| formula | space group | system | theory | remark | theoretical energy band gap [eV] |
|---|---|---|---|---|---|
| MgV2ZrO6 | R3, No. 146 | spins ferromagnetic | DFT (r2SCAN) | - | 0.00 |
| Sr3Sb2O8 | R-3m, No. 166 | +2% biaxial strain in the (0001) plane | PBE0 | - | 5.04 |
| Ca3NiMnO6 | R-3c, No. 167 | - | DFT (PBEsol) | not the ground state | 0.88 |
| AlWTiHf2N5 | Imm2, No. 44 | - | DFT (PBEsol) | - | 0.00 |
| Li9BiSb2 | Immm, No. 71 | +1.5% biaxial strain in the (001) plane | DD-r2SCANH | doubtful: the step to a band edge, which was taken from another method's bands, may not hold here | 1.33 |
| BaAuSeF | P4/nmm | - | vdW-DF3-opt1 | - | 0.46 |
| Ni2CuIn | P4/mmm, No. 123 | - | DFT (PBEsol) | - | 0.00 |
| Fe2Pt3Al | Cmmm, No. 65 | spins alternating (100) planes | MS0 | - | 0.00 |
| RuCo4 | I4/m, No. 87 | - | DFT (LDA) | - | 0.00 |
| B3AlP4 | Amm2, No. 38 | - | B3LYP | - | 2.00 |
| Zn3SiGe2C3S3 | P31m, No. 157 | P31m order with 33% unlike pairs | HSE06@PBE | - | 2.47 |
| C4H7I2NS2 | Cc, No. 9 | - | PBEsol+D3 | - | 2.03 |